Computed values

LDA gives Li5InO4 (P2/m) (remark: doubtful) a hole effective mass (harmonic mean over directions) of 1.799 m0.

LDA gives In4Se3S3 (Cm) (remark: doubtful) a hole effective mass (harmonic mean over directions) of 0.888 m0.

PBEsol predicts that RbLiCdO2 (P3m1) has a hole effective mass (harmonic mean over directions) of 0.929 m0, a G_H of 30.24 GPa, a VRH Young's modulus of 78.02 GPa, a single-crystal elastic constant C11 of 92.80 GPa and a single-crystal elastic constant C12 of 36.96 GPa.

revTPSS gives PbGaAlO4 (P4/nbm) a hole effective mass (harmonic mean over directions) of 0.885 m0.

BEEF-vdW predicts that Ca2Nb2O7 (Cmc2_1) has a hole effective mass (harmonic mean over directions) of 1.901 m0.

PBEsol+D3(BJ) predicts that Rb3NaAuICl2 (Pm) has a hole effective mass (harmonic mean over directions) of 1.690 m0.

r²SCAN predicts that KLaIn2I5Cl (P1) has a hole effective mass (harmonic mean over directions) of 1.106 m0.

HSE06+D3(BJ) predicts that W3MoSO7 (Pm) has a hole effective mass (harmonic mean over directions) of 0.542 m0, a G_H of 66.32 GPa, a VRH Young's modulus of 167.7 GPa, a maximum zone-centre vibrational frequency of the computational cell of 756.0 cm⁻¹, a mixing enthalpy with respect to Pmm2 W3MoS8 and Pmm2 W3MoO8 of 39.17 meV per atom and a ν_VRH of 0.265.

PBEsol predicts that Mg2Hf3GeO10 (Cm) (remark: doubtful) has a hole effective mass (harmonic mean over directions) of 1.079 m0.

PBEsol gives RbAlBr3Cl3 (P1) (remark: doubtful) a hole effective mass (harmonic mean over directions) of 5.840 m0.

mTASK gives MgSbSe2Br (C2/m) a hole effective mass (harmonic mean over directions) of 1.650 m0.

LDA predicts that Sc2BiSbSe4Te2 (Cm) has a hole effective mass (harmonic mean over directions) of 0.509 m0.

r²SCAN gives Al3GaGeAs2Se (Cm) (remark: doubtful) a hole effective mass (harmonic mean over directions) of 0.264 m0.

r2SCAN+D3(BJ) gives MgZnSnO4 (Imma) (remark: doubtful) a hole effective mass (harmonic mean over directions) of 1.679 m0.

r²SCAN gives MgZn3Si4As8 (P1) a hole effective mass (harmonic mean over directions) of 0.250 m0, a maximum zone-centre vibrational frequency of the computational cell of 411.6 cm⁻¹ and a mixing enthalpy with respect to Pna21 MgSiAs2 and Pna21 ZnSiAs2 of 7.118 meV per atom.

r²SCAN gives Ga2B2AsP3 (Pm) a hole effective mass (harmonic mean over directions) of 0.329 m0.

r2SCAN+D3(BJ)-ATM gives GaAl2As3 (Cmc2_1) a hole effective mass (harmonic mean over directions) of 0.272 m0.

r²SCAN gives Cs2Rb2TeHI (Imm2) a hole effective mass (harmonic mean over directions) of 1.563 m0, a maximum zone-centre vibrational frequency of the computational cell of 683.8 cm⁻¹ and a mixing enthalpy with respect to I4mm Cs4TeHI and I4mm Rb4TeHI of 7.525 meV per atom.

LDA gives KNaCdSe2 (I-4m2) a hole effective mass (harmonic mean over directions) of 0.258 m0, a G_H of 10.12 GPa, a VRH Young's modulus of 27.42 GPa, a single-crystal elastic constant C11 of 62.62 GPa and a single-crystal elastic constant C12 of 16.88 GPa.

r²SCAN predicts that ScY2AlO6 (C2/m) has a hole effective mass (harmonic mean over directions) of 1.084 m0.

HISS gives MnHg3Se4 (P-42m) a hole effective mass (harmonic mean over directions) of 0.225 m0 and a largest local magnetic moment (spin contribution) of 4.600 μB.

PBEsol predicts that AlInTeS5 (P1) (remark: doubtful) has a hole effective mass (harmonic mean over directions) of 1.641 m0.

MS0 predicts that ZrTiS4Br3Cl (P1) has a hole effective mass (harmonic mean over directions) of 1.905 m0.

LDA gives SrMg4S3O2 (Cm) a hole effective mass (harmonic mean over directions) of 0.765 m0.